r²SCAN+rVV10 run on near-interface Ge DB (three O back bonds) in nitrided GeO2 on Ge(001), 5.1 Å into the amorphous GeO2 from interface 1, total charge 0, reaction: Ge• + HF → Ge-F + H (remark: one path at one site in one model; the released atom ends up bonded, not free; not checked against measurements) finished: forward barrier height = 1.61 eV, reverse energy barrier = 1.68 eV, reaction energy, ΔE = -0.07 eV
r²SCAN+rVV10 run on a regular Si-Si bond near the interface of SiO2 on Si(001) (model 3), 1.6 Å into the Si from interface 1, total charge 0, reaction: Si-Si + H2S → Si-SH + H-Si (remark: one path at one site in one model; an end point may not be fully relaxed; more than one step, with one saddle converged; not checked against measurements) finished: forward barrier height = 2.04 eV
DFT (r2SCAN) run on silicon dangling bond with three carbon back bonds near the interface between SiO2 and the polar surfaces of 4H-SiC, 0.8 Å into the 4H-SiC from interface 1, the Si face, (0001), of 4H-SiC against SiO2, total charge 0, reaction: Si-H → bare Si + H on a nearby anion (remark: one path at one site in one model; the same calculation in HSE06 missed its lab check) finished: forward barrier height = 3.08 eV
hybrid DFT (HSE06) run on an O vacancy near the interface of Al-doped HfO2/SiO2 on Si(001), 0.8 Å into the amorphous SiO2 from interface 2, the first interface of SiO2 with HfO2, total charge 0, reaction: Si-Si + a free H atom → Si• + H-Si, or a bridge of H (remark: one path at one site in one model; may include a change elsewhere in the stack; not checked against measurements) finished: forward barrier height = 0.04 eV, reverse energy barrier = 0.95 eV, reaction energy, ΔE = -0.90 eV
hybrid DFT (HSE06) run on regular Si-O bond near the interface of HfO2 on Si(001), 0.4 Å into the Si from interface 1, the upper (001) face of Si against HfO2, total charge 0, reaction: Si-O + H2 → Si-H + H-O (remark: one path at one site in one model; not checked against measurements) finished: forward barrier height = 2.13 eV, reverse energy barrier = 0.17 eV, reaction energy, ΔE = 1.96 eV
r²SCAN+rVV10 run on Ga dangling bond back-bonded to three N atoms near the interface of SiO2 on the polar faces of GaN, 0.7 Å into the GaN from interface 1, the Ga face, (0001), of GaN against SiO2, total charge 0, reaction: among the atoms of Ga-F + H2O, a step that breaks Ga-F, Ga-O and Ga-O and forms Ga-O, Ga-O and Ga-F (remark: one path at one site in one model; a more direct path may be much lower; not checked against measurements) finished: forward barrier height = 0.18 eV, reverse energy barrier = 1.63 eV
RPBE run on O vacancy near the interface of SiO2 on polar Al0.25Ga0.75N surfaces, 1.1 Å into the amorphous SiO2 from interface 2, the N face, (000-1), of Al0.25Ga0.75N against SiO2, total charge 0, reaction: Si-Si + H2 → Si-H + H-Si (remark: one path at one site in one model; not checked against measurements) finished: forward barrier height = 2.50 eV, reverse energy barrier = 1.57 eV, reaction energy, ΔE = 0.92 eV
hybrid DFT (HSE06) run on a regular Si-O bond near the interface of HfO2/SiO2 on Si0.75Ge0.25(001) strained to Si, 1.7 Å into the amorphous SiO2 from interface 1, the upper (001) face of Si0.75Ge0.25 against SiO2, total charge 0, reaction: among the atoms of Si-O + H2, a step that breaks Hf-H and H-H and forms O-H and Si-H (remark: one path at one site in one model; a more direct path may be much lower; not checked against measurements) finished: forward barrier height = 2.92 eV, reverse energy barrier = 0.97 eV
hybrid DFT (HSE06) run on regular In–O bond near the Al2O3/cation-terminated In0.5Ga0.5As(001) interface, 0.5 Å into the amorphous Al2O3 from interface 1, the upper cation-terminated (001) face of In0.5Ga0.5As against Al2O3, total charge 0, reaction: among the atoms of In-O + H2, a step that breaks As-In, As-In, Ga-O, In-O and H-H and forms In-O, In-O, Ga-H and O-H (remark: one path at one site in one model; a more direct path may be much lower; not checked against measurements) finished: forward barrier height = 0.57 eV